| Compound | Symmetry | Functional | Remark | Energy of formation [eV/atom] | experiment |
|---|---|---|---|---|---|
| ordered In0.5Ga0.5S0.75Se0.25 | Cm | DFT-LDA | doubtful: it includes the strain energy of another functional's geometry | -0.6 | - |
| V2IrRh5 | I4/mmm | DFT (PBEsol) | - | -0.4 | - |
| La4Te3SeS3 | C2 | r²SCAN+SOC | - | -2.1 | - |
| ordered Sn0.1875Si0.3125Ge0.5 | R3m | SG4 | doubtful: it includes the strain energy of another functional's geometry | 0.1 | - |
| CuYTe2 | R3m | DFT-LDA | doubtful: it includes the strain energy of another functional's geometry | -0.6 | - |
| TaAu | Pmmn | vdW-DF-cx | - | -0.1 | - |
| LuCu4Ga | Cmmm | PET-OMAD-S (machine-learned potential) | - | -0.3 | - |
| CdZn3Se3Te | R3m | vdW-DF2 | - | -0.7 | - |
| Ni8N | Fm-3m | optB86b-vdW | doubtful: it includes the strain energy of another functional's geometry | 0.0 | - |
| Zn2FeH6 | Fm-3m | DFT (PBEsol) | - | 0.0 | - |
| AlB2 | P6/mmm | DFT (PBEsol) | - | -0.1 | formation enthalpy -16 kcal/mol (298 K) |
| SrCaMo2O8 | I-4 | DFT (PBEsol) | - | -2.6 | - |
| In4NAs3 | Pmm2 | GAM | - | 0.1 | - |
| GeSiCSn | R3m | RPA@r²SCAN | - | 0.3 | - |
| AuAlF6 | R-3 | SOGGA11 | - | -1.9 | - |
| ordered SnTe0.5S0.75Se0.75 | P3m1 | DFT-LDA | - | -0.3 | - |